First-principles data

Calculations on YNi₂Zn₄ in P4₂/mnm with DFT-r2SCAN yield a reflectance at 450 nm of 56 %, a reflectance at 550 nm of 58 %, a reflectance at 633 nm of 62 % and a reflectance at 650 nm of 63 %.
Calculations on ZrNi2Ga5 in I4/mmm with DFT-r2SCAN yield a reflectance at 450 nm of 52 %, a reflectance at 550 nm of 54 %, a reflectance at 633 nm of 57 % and a reflectance at 650 nm of 58 %.